First-principles data

PW6B95-D3(BJ)//ωB97X-D3(BJ) predicts that the gas-phase protolysis In(CH3)3 + CH3CH(CH3)OH → In(CH3CH(CH3)O)(CH3)2 + CH4 (remark: the same calculation in ωB97M-V missed its lab check on activation energies) has a 298 K activation enthalpy for the singlet channel measured from the separated-reactant asymptote of 31.9 kJ mol⁻¹.
PBE0-D3(BJ)//ωB97X-D3(BJ) predicts that the gas-phase dissociative electron attachment e⁻ + TeMe(OtBu) → TeMe⁻ + OtBu (remark: not checked against measurements) has a reaction threshold energy from thermochemistry at 0 K of 0.48 eV.
HSE06 gives the complex formed by a C dopant on an O site and a Zr dopant on a Hf site in m-HfO2 (charge -1, spin 1/2, on the O site with 4 Hf at a mean 2.20 Å, about C1 symmetry, nucleus: Hf with 6 O at 2.08 to 2.24 Å and 1 C at 2.21 Å, 2.21 Å from the atom with the most spin) (remark: this charge is never the stable one; the isotropic part lacks core polarization) a smallest-magnitude principal value of the ¹⁷⁷Hf hyperfine tensor of -19.3 MHz, a hafnium-177 hyperfine interaction tensor eigenvalue with the middle absolute value of -19.6 MHz and a ¹⁷⁷Hf A-tensor eigenvalue of largest magnitude of -21.6 MHz.
optB88-vdW//rev-vdW-DF2 predicts that the reaction Al(CH3CH(CH2)CH3)3(g) + Ru(CO)5(g) → RuAl(s) + 3 CH3C(CH2)CH3(g) + 5 CO(g) + 3/2 H2(g) (remark: this method missed its lab check, putting depositions too far uphill) has a reaction energy (electronic) of 4.26 eV, a free energy change of the reaction at 200 °C, 1 bar of each gas of -1.53 eV, a free energy change of the reaction at 300 °C, 1 bar of each gas of -2.59 eV and a free energy change of the reaction at 400 °C, 1 bar of each gas of -3.64 eV.
r2SCAN gives an In atom (bonded to 6 O; 2.69 Å from the defect) at interstitial H (charge +1; as a hydroxyl; nearest metals Zn at 2.4 Å, Zn at 2.5 Å, Zn at 2.6 Å, Zn at 2.7 Å and In at 2.7 Å) in indium zinc oxide (amorphous, 1 In per 2 Zn) (remark: such values missed their lab check, which had only other elements; a learned potential made the glass) a ¹¹⁵In NQCC (C_Q) of -184 MHz and an asymmetry ηQ of the quadrupole coupling tensor of 0.28.
HISS gives interstitial H in amorphous In-Zn oxide (In:Zn = 1:3) (mean over sites) (remark: a learned potential made the glass; not checked against measurements; some of its traps are shallow in r2SCAN, and may ionise in a larger cell) an energy change from the hydride to a hydroxyl with two neighboring trapped electrons at charge -1 of 0.09 eV.
TASK on r²SCAN geometries gives Te-doped InSb (F-43m, 4.5×10²⁰ cm⁻³, 3.12% of Sb sites substituted) (periodic doping, neutral charge state, lattice vectors held at pristine r2SCAN+rVV10 values, SOC off) (remark: not checked against measurements) a ΔE_VBM (doped minus undoped, host cores aligned) of -0.066 eV, a VBM spectral weight of 99 %, a Te character of the VBM of 1.5 %, a doping-induced conduction band edge shift (aligned at the host cores) of -0.070 eV, a spectral weight retained by the conduction band edge of 99 % and a fraction of the conduction band edge state on tellurium of 1.3 %.
r²SCAN on HSE06 geometries gives the complex formed by Te at a substitutional site and an O interstitial in diamond cubic Si (Fd-3m) (charge +1, spin 1/2, about Cs symmetry, nucleus: Si with 4 Si at 2.35 to 2.36 Å, 5.75 Å from the atom with the most spin, mean of 2 alike, the higher in isotropic coupling's size of 2 such) (remark: probably depends on the cell's size) an atomic spin population (Voronoi partitioning) of 0.007 electrons.
harmonic transition-state theory on RPBE//rev-vdW-DF2 gives the reaction Ni(CH2CHCH2)(Cp)* → Ni(cyclo[CCHCHCHCH])(CH2CHCH2)* + H* on Ni-terminated δ-Ni2Si(100) (axes b < a < c) (remark: an adsorbate's ring lies on the surface, and has nearly left its metal; close to its periodic image, so may depend on the cell's size; the barrier may be too low, as DFT didn't follow the whole path) a log10 of the rate constant of the forward reaction in s⁻¹ at 200 °C of -1.9, a log10 of the rate constant of the forward reaction in s⁻¹ at 300 °C of 0.8, a log10 of the rate constant of the forward reaction in s⁻¹ at 400 °C of 2.7 and a log10 of the site-normalized backward rate constant in s⁻¹ at unit coverages, 300 °C of -0.1.
r2SCAN gives an added Na atom in a-Mo2C (initially placed in the largest voids and relaxed, averaged over sites) (remark: this method missed its lab check; a learned potential made the glass; a lower path may be missing; other atoms move most in some hops; single hops understate the barrier to diffusion) a smallest single-jump activation barrier of 2.11 eV and a dissolution energy at the saddle point of the lowest-barrier hop, relative to bulk Na of 4.88 eV.
rev-vdW-DF2 gives the band of the symmetric B-O stretch of OH bonded to B (mixed with the Si-O stretch of O bonded to B and Si; motion of the slab's own bonds; one mode per cell) at the reacting site before the step B-O-H* + Hf(NMe2)4 → B-O-Hf(NMe2)3* + HNMe2 (earlier: BCl3 binds at O-H and loses Cl as HCl, then H2O replaces the grafted group's Cl with OH, releasing HCl (twice)) on α-cristobalite SiO2(101) with 4.9 single silanols per nm² (1.6 nm² cell) (remark: not checked against measurements; less sure, as it couples to atoms that were held) an IR band intensity per simulation cell (electric field along the surface normal) of 1.7 km/mol.
HSE06-D3(BJ)//r²SCAN+rVV10 gives the etch step Cl(g) → Cl (on its neighbour Si), with none of the surface's bonds parted (the first reaction of Cl• near the Si-Si back bond of (*Ge)(*GeCl)(*Si)SiCl) on Cl-terminated Si0.5Ge0.5(100)-(2×1) surface with one Cl per dimer atom (surface unit cell of 1.22 nm²) (remark: this method missed its lab check on barriers; another bond may react more easily; its electronic state is in doubt; one random arrangement of the alloy; semilocal DFT tends to lower or remove radicals' barriers; the etchant has already bound at the start; the saddle may be that of another motion; without the halogen atom's spin-orbit coupling) an apparent activation barrier relative to the separated reactants of -1.16 eV.